Ru2CoLa8 in No. 12 by r²SCAN → interband ε2 (0.5 eV) 86, interband ε2 (0.75 eV) 56, interband ε2 (1 eV) 42, interband ε2 (1.25 eV) 31, interband ε2 (1.5 eV) 28, interband ε2 (2 eV) 20
PdIrMg2 in No. 123 by r²SCAN → mean Bader charge (Mg) 1.60 e, mean Bader charge (Ir) -1.90 e, mean Bader charge (Pd) -1.31 e
PuSn2Sb in P4/mmm by r²SCAN+rVV10 → nearest neighbours (Pu–Sb) 3.23 Å, nearest neighbours (Sn–Sn) 3.23 Å
MnGeON in No. 129 by r²SCAN+rVV10 → bulk over shear modulus 1.84, longitudinal sound speed 4.46 km/s, transverse sound speed 2.50 km/s, mean sound speed 2.79 km/s, Debye temperature 347 K, minimum lattice thermal conductivity 0.92 W/(m K)
PdNiNb in No. 63 by r²SCAN → electrons per atom (filled shells, Nb 4d) 4.3, band centre from the Fermi level (filled shells, Nb 4d) -2.68 eV, electrons per atom (filled shells, Ni 3d) 8.8, band centre from the Fermi level (filled shells, Ni 3d) -2.11 eV, electrons per atom (filled shells, Pd 4d) 9.2, band centre from the Fermi level (filled shells, Pd 4d) -3.53 eV
Ga4CuPd3Ba2 in No. 115 by r²SCAN → reflectance (450 nm) 55 %, reflectance (550 nm) 71 %, reflectance (633 nm) 67 %, reflectance (650 nm) 67 %
Al8Fe4Sr in No. 139 by r²SCAN → log moment slope with log volume 1.45, hydrostatic bulk modulus 94.7 GPa
Mo4ZnGeC2 in P-6m2 by r²SCAN → states at the Fermi level per eV per atom of its element (Mo 4d) 0.74, states at the Fermi level per eV per atom of its element (Zn 3d) 0.012, states at the Fermi level per eV per atom of its element (Ge 4s) 0.071, states at the Fermi level per eV per atom of its element (Ge 4p) 0.16, states at the Fermi level per eV per atom of its element (C 2p) 0.074